Computed values

Calculations on two H trapped at one O vacancy in amorphous Ga–Zn–O with an Ga:Zn cation ratio of 1:5 (mean over sites) with DD-PBE0 (remark: a learned potential made the glass; not checked against measurements) yield a reaction energy per H of filling the vacancy from H2 gas (negative if favourable) (charge 0 when empty and 0 when filled, Fermi level at the conduction band minimum) of -0.14 eV.